compound	space group	system	functional	remark	result
polar o-Hf$_{0.5}$Zr$_{0.5}$O$_{2}$ with 6.25% of the cations replaced by Gd and 1.56% of the O sites left vacant as compensation	-	(001) thin film under -1% epitaxial strain, equal biaxial, one Hf$_{15}$Zr$_{15}$Gd$_{2}$O$_{63}$ SQS supercell, single-domain, Cartesian 1 along the longest lattice vector of the polar cell, 3 along +P with fluorite as the zero of polarization	DFT-LDA	not checked against measurements	stiffness matrix element C11 420 GPa; stiffness matrix element C22 390 GPa; stiffness matrix element C33 392 GPa; stiffness matrix element C23 140 GPa; stiffness matrix element C13 144 GPa; stiffness matrix element C12 186 GPa
gallium oxide (Ga$_{2}$O$_{3}$)	#12	isostructural with β-Ga2O3, a > c > b, 104° between a and c, shear plane (100), shear direction [001], remaining stresses relaxed	r2SCAN meta-GGA	-	strain energy at 1.4% shear strain 0.6 meV per atom; strain energy at 3.5% shear strain 3.4 meV per atom; strain energy at 7% shear strain 13.7 meV per atom; strain energy at 10.5% shear strain 30.9 meV per atom; strain energy at 14% shear strain 55.0 meV per atom; strain energy at 17.5% shear strain 85.6 meV per atom
the gas-phase ion-pair formation e⁻ + VO(OiPr)2 → VO(OiPr)⁻ + OiPr⁺ (rearranged) + e⁻	-	-	r2SCAN-D4//ωB97X-D3(BJ)	not checked against measurements	0 K thermochemical threshold energy 8.89 eV
an isolated pair of neutral Be and Cu atoms	-	lowest electronic state found, relative to the separate atoms	scalar-relativistic CCSD(T)	not checked against measurements	interaction energy ΔE$_{int}$ at 0.8 Å 48.43 eV; interaction energy ΔE$_{int}$ at 0.9 Å 29.37 eV; interaction energy ΔE$_{int}$ at 1 Å 18.38 eV; interaction energy ΔE$_{int}$ at 1.1 Å 11.68 eV; interaction energy ΔE$_{int}$ at 1.2 Å 7.343 eV; interaction energy ΔE$_{int}$ at 1.3 Å 4.421 eV
amorphous Si$_{36}$O$_{75}$H$_{6}$ cell representing SiO$_{2}$ with one OH per six silicon atoms	-	reaction Si-OH + NH3 → Si-NH2 + H2O of one molecule with one Si-OH bond, at one 1.62 Å bond picked for a low product, with the attacked Si bonded to 4 O, and the leaving O to 1 H and 1 Si at an angle of 114° to the bond, at the transition state	r2SCAN+rVV10	the glass is a bond-switching model; the highest of 2 saddles	ν$_{imag}$ (rest of the glass frozen) 732 cm-1; Si–O distance (attacked atom to leaving atom) 1.80 angstrom; r(Si_attacked–N_molecule) 1.87 angstrom; interatomic distance between the reacting molecule's N and the migrating H 1.48 angstrom; distance between the leaving O and the transferred H 1.09 angstrom
W(110) with a terrace F coverage of 8.0 nm⁻²	-	etch step *WOF + *F → WOF2(g) (the W is an adatom, and takes F from the terrace), surface unit cell of 1.13 nm²	r2SCAN+rVV10	not checked against measurements; a higher saddle may lie on the way; a structure isn't fully relaxed; its electronic state is in doubt; other bonds change too; the open-shell product is less sure; the saddle may be that of another motion	effective barrier including desorption, defined as the largest rise from any state to a later state 4.83 eV
p(2×1)-O/Mo(110) (0.5 ML, threefold hollow)	-	C atom (bonded to 3 C and Ru; one of 2 alike) of intact adsorbed tricarbonyl(2,3-dimethylbutadiene)ruthenium, adsorbed at a surface density of 0.89 × 10¹⁴ per cm²	r2SCAN ΔSCF on r2SCAN+rVV10 geometries	not checked against measurements; at best metastable, as a reacted form is lower	core-level C 1s binding-energy shift (relative to C bonded to 3 C and Ru in gaseous Ru(dmbd)(CO)3, after adding the adsorbate-free surface's work function) -1.25 eV; initial-state part of the C 1s shift (relative to C bonded to 3 C and Ru in gaseous Ru(dmbd)(CO)3, after adding the adsorbate-free surface's work function) 0.88 eV; final-state (screening) part of the C 1s shift (relative to C bonded to 3 C and Ru in gaseous Ru(dmbd)(CO)3, after adding the adsorbate-free surface's work function) -2.13 eV
amorphous In-Ga-Zn oxide (In:Ga:Zn = 1:3:2)	-	O atom (bonded to 2 In and 1 Ga; 3.18 Å from the defect) at interstitial H (charge +1; as a hydroxyl; nearest metals Zn at 2.5 Å, In at 2.5 Å, Ga at 2.5 Å, Zn at 2.6 Å and In at 2.7 Å)	LAK on r2SCAN geometries	such values missed their lab check; a learned potential made the glass	¹⁷O quadrupole coupling C_Q (eQV_zz/h) 3.56 MHz
amorphous mixed oxide of indium, gallium and zinc in the atomic proportions 2:3:1	-	In atom (bonded to 5 O; 3.29 Å from the defect) at an O vacancy (charge +2; the missing O was bonded to 1 In, 1 Ga and 1 Zn; nearest metals In at 2.8 Å, Zn at 2.9 Å, Ga at 3.1 Å, In at 3.3 Å and Ga at 3.5 Å)	HSE06 on r2SCAN geometries	such values missed their lab check, which had only other elements; a learned potential made the glass; includes a lasting rearrangement of the glass; the sign means little, as η is near 1	¹¹⁵In quadrupolar coupling constant C_Q -171 MHz
rock salt-type AlN:B (4.17% of cations)	-	fully relaxed Al$_{46}$B$_{2}$N$_{48}$ supercell, one special quasi-random structure	HSE06 on r2SCAN+rVV10 geometries	the same calculation in r2SCAN+rVV10 missed its lab check	energy relative to the wurtzite phase 341.9 meV per formula unit
gas-phase reaction Ga(iPr)3 + H2O → Ga(iPr)2(OH) + C3H8	-	-	transition-state theory on ωB97M(2)//PBE0-D3(BJ)	not checked against measurements; the barrier from the reactants' complex may be much higher	log10(k$_{obs}$/s⁻¹) under pseudo-first-order conditions, 100 Pa co-reactant, 200 °C -2.5; log10(k$_{obs}$/s⁻¹) under pseudo-first-order conditions, 100 Pa co-reactant, 300 °C -1.6; log10(k$_{obs}$/s⁻¹) under pseudo-first-order conditions, 100 Pa co-reactant, 400 °C -1.0
SnO2 (P42/mnm) with W on 6.25% of the Sn sites (1.7×10²¹ cm⁻³)	-	periodic array of neutral dopants, at the undoped r2SCAN lattice, no spin-orbit coupling	r2SCAN meta-GGA	the same calculation in HSE06 missed its lab check; dopant states pin the Fermi level, so the carrier count is an estimate	rigid-band blue shift of the absorption edge of the undoped host at the same electron density 1.319 eV; electron optical mass (pristine host, rigid-band model, same carrier concentration) 0.382 m₀; rigid-band unscreened plasma energy of the pristine host at equal electron density 1.82 eV